DFT results

* dimerized Si(100) (2×1) with a monolayer of H, one on each dimer atom, surface Si atom (bonded to 3 Si, and to Sb of the adsorbate; level with the adsorbate-free surface's top heavy atom) beside the adsorbed product of the step Si-H* + SbCl3 → Si-SbCl2* + HCl, areal coverage of 0.85 per square nanometer: r2SCAN ΔSCF on r2SCAN+rVV10 geometries (remark: its lab check passed, but had no case like this; the product may have lower forms; less sure, as electrons probably drifted into a level that the hole pulls down) binding energy Eb of the silicon 2p3/2 level with respect to the vacuum level of the surface without adsorbates (calibrated to one measured line) 104.09 eV, Si 2p3/2 binding energy shift relative to the substrate peak 0.24 eV, final-state contribution to the Si 2p3/2 core-level shift relative to the substrate peak 0.03 eV